Crystal & Space group & Method & Remark & Result \\
\hline
La$_{4}$Sb$_{2}$N & I4/mmm, no. 139 & r2SCAN+rVV10 & - & states at the Fermi level 0.61 per eV per atom \\
Cs$_{2}$Y$_{2}$Bi$_{2}$S & I4/mmm, no. 139 & r2SCAN+rVV10 & metallic, and in good metals electrons carry most of the heat & bulk over shear modulus 1.99; longitudinal sound speed 2.91 km/s; transverse sound speed 1.59 km/s; mean sound speed 1.78 km/s; Debye temperature 157 K; minimum lattice thermal conductivity 0.30 W/(m K) \\
Pd$_{3}$Pt$_{2}$Cu$_{6}$ & R-3m, no. 166 & r2SCAN & - & elastic constant (C11) 310 GPa; elastic constant (C12) 132 GPa; elastic constant (C13) 128 GPa; elastic constant (C33) 306 GPa; elastic constant (C44) 56.7 GPa; elastic constant (C14) -26.6 GPa \\
Ag$_{3}$AlS$_{3}$ & P2$_{1}$/c, no. 14 & r2SCAN & - & electron density of states mass 0.25 m_e; effective density of conduction states at 300 K 3.1e+18 per cm³; distance to the next conduction band 1.11 eV; hole mass 0.76 m_e; hole density of states mass 0.88 m_e; effective density of valence states at 300 K 2.1e+19 per cm³ \\
TlVPS$_{5}$ & C2/m, no. 12 & r2SCAN+SOC & - & magnetic anisotropy constant 0.051 MJ/m³; magnetic anisotropy energy 0.063 meV per magnetic atom; spin magnetisation 0.06 T \\
K$_{2}$CeDySe$_{4}$ & P2/m, no. 10 & r2SCAN+rVV10 & - & site moments without the 4f moments of Dy (Ce) 1.01 μB \\
Ni3Zn & Pm-3m & r2SCAN & - & site moments (Ni) 0.54 μB \\
La$_{2}$YInC & P4/mmm, no. 123 & r2SCAN & - & interband ε2 (3 eV) 11; interband ε2 (5 eV) 8.6 \\
AlCr3VS8 & R3m & r2SCAN & - & elastic constant (C11) 126 GPa; elastic constant (C12) 41.7 GPa; elastic constant (C13) 36.2 GPa; elastic constant (C33) 134 GPa; elastic constant (C44) 37.9 GPa; elastic constant (C14) 8.0 GPa \\
CaSiN2 & P21/c & r2SCAN & - & shear modulus 39.3 GPa; Young's modulus 106 GPa; Poisson ratio 0.35; density 3.18 g/cm³; hydrostatic bulk modulus 119 GPa; universal anisotropy index 1.9 \\
CePaAsN$_{2}$ & I4mm, no. 107 & r2SCAN & - & electrons per atom (filled shells, N 2p) 3.6; band centre from the valence band top (filled shells, N 2p) -3.32 eV \\
C$_{11}$H$_{6}$ClO$_{3}$P & P-1, no. 2 & r2SCAN+rVV10 & - & electrons per atom (filled shells, C 2p) 2.7; band centre from the valence band top (filled shells, C 2p) -4.78 eV; electrons per atom (filled shells, H 1s) 0.7; band centre from the valence band top (filled shells, H 1s) -5.57 eV; electrons per atom (filled shells, P 3p) 1.9; band centre from the valence band top (filled shells, P 3p) -4.44 eV \\